First-principles data

Crystal  Symmetry  Case  experiment  Method  Remark  Result
PbTi₂SnO₆  P4/mmm  at 9 GPa  -  GLLB-SC  -  calculated bandgap energy 2.23 eV
lambda-Ta2O5  Pbam  at 10 GPa  Ta2O5 (phase not stated) at ambient pressure: density 8.2 g/cm³ (given as specific gravity)  DFT (PBEsol)  -  volumetric mass density 8.932 g/cm^3; average nearest-neighbor distance 1.934 Å; min. NN distance for Ta 1.903 Å
Bi₂Cr₄O₉  Pbam  -  -  PBE+U  -  calculated E_g sampled on the k-grid (possibly larger than the full-zone gap, set to 0 when less than 0.1 eV) 0.27 eV
orthorhombic strontium zirconate  Pnma  -  -  DFT (PBEsol)  doubtful  directional harmonic mean hole mass ⟨1/m_h*⟩⁻¹ 3.691 m0
Cs₃RbCr₂O₅  Cm  -  -  r2SCAN meta-GGA  -  largest on-site spin moment 2.760 μ_B
Al₆As  R-3m  -  -  HSE06 hybrid DFT  -  calculated bandgap energy 0.00 eV
Zr₄SSe₅Te₂  Pm  -  -  PBE+D3(BJ)  -  calculated bandgap energy 0.00 eV
MnS (manganese sulfide)  P6₃/mmc  at 6 GPa  -  DFT-LDA  -  magnetic moment 0.00 μ_B/atom
LaYGa₂O₆  P-3m1  on the lattice of LaYLu2O6  -  DFT (PBE)  -  calculated bandgap energy 1.30 eV
CoZnSiO₄  Imma  -1% biaxial strain in the (100) plane  -  rigid-ion Morse (force field)  -  atomic volume 9.8 Å³/atom
α-sodium aluminate  R-3m  -  -  r2SCAN+D4  -  calculated minimum direct energy gap 5.997 eV
ordered Sn₀.₅Si₀.₅O₂  Pmma  -  -  DFT (PBE)  -  ΔH_f -1.95 eV atom⁻¹
CdHg₃Zn₂O₆  P3m1  at 3 GPa  -  r2SCAN meta-GGA  -  relative volume variation -2.988 %
InGa₅P₆  Cm  +3% biaxial strain in the (001) plane  -  DFT (PBE)  -  softest optical mode frequency at q = 0 (negative if unstable) 62.21 1/cm
LaAuSb₂  P4/nmm  -  -  r2SCAN meta-GGA  -  c33 91.36 GPa; c44 18.30 GPa; Poisson's ratio ν_H in the Hill approximation 0.337; longitudinal acoustic velocity (polycrystalline average) 3.413 km/s; polycrystalline transverse sound velocity 1.692 km/s; Debye temperature from elastic constants 189.7 K
Hg₃SSe₂  I-4m2  -  -  DFT (PBEsol)  -  c44 21.97 GPa; Poisson's ratio ν_H in the Hill approximation 0.376; longitudinal acoustic velocity (polycrystalline average) 3.055 km/s; polycrystalline transverse sound velocity 1.361 km/s; Debye temperature from elastic constants 150.8 K
Sr2PdO3  Immm  +1.5% biaxial strain in the (100) plane  -  DFT (PBEsol)  -  total energy per atom referenced to zero strain 5.876 meV atom⁻¹; mean in-plane stress (negative in compression) 4.396 GPa
TiGe  F-43m  -  -  CHGNet 0.3.0 (machine-learned potential)  -  atomic volume 25.9 Å³/atom
Sc₂GeSiO₇  Cm  -  -  DFT (PBEsol)  -  atomic volume 12.0 Å³/atom
Fe₄PtNi₃  Cmmm  +1% uniaxial strain along [010]  -  MACE-MPA-0 (machine-learned potential)  -  total energy per atom referenced to zero strain 0.677 meV atom⁻¹; tension-positive uniaxial stress 1.797 GPa
LiMg₂Pt  Fm-3m  +1% biaxial strain in the (111) plane  -  DFT-LDA  -  atomic volume 15.8 Å³/atom
Ag3Ni3Sn2  P-6m2  -  -  r2SCAN meta-GGA  -  ΔH_f 0.12 eV atom⁻¹
ZrTiSi2  Pmn21  +2.4% biaxial strain in the (001) plane, other dimensions held  -  DFT (PBE)  -  density of states within about 0.2 eV of the Fermi energy 0.313 states/eV per atom; total energy per atom referenced to zero strain 17.72 meV atom⁻¹; mean in-plane stress (negative in compression) 7.383 GPa
In₃GaSe₂S₂  P3m1  -4.5% biaxial strain in the (0001) plane, other dimensions held  -  PBE+D3(BJ)  -  total energy per atom referenced to zero strain 36.90 meV atom⁻¹; mean in-plane stress (negative in compression) -5.348 GPa